Calculated properties

Si-Y-Al-B-O glass (cation ratio Si:Y:Al:B = 59:21:10:10) / r2SCAN+rVV10 (remark: a learned potential made the glass) / mass density (ρ) 3.018 g cm⁻³ / elastic modulus (E) 76.0 GPa / average coordination number of the cations 4.50 / mean bond length 1.840 Å / formation energy -3.13 eV atom⁻¹
Nb-doped TiO2 glass (8 cation % Nb) / r²SCAN (remark: a learned potential made the glass) / static relative permittivity 30.7
Al-Ba-O glass (cation ratio Al:Ba = 69:31) / r2SCAN+rVV10 (remark: a learned potential made the glass) / mass density (ρ) 3.895 g cm⁻³ / elastic modulus (E) 72.2 GPa / average coordination number of the cations 5.02 / mean bond length 2.225 Å / formation energy -3.26 eV atom⁻¹
(Si0.54Ge0.46)O2 glass / r2SCAN with HSE06's shift (remark: a learned potential made the glass) / calculated Tauc band gap 5.88 eV / real part of the refractive index at 633 nm 1.524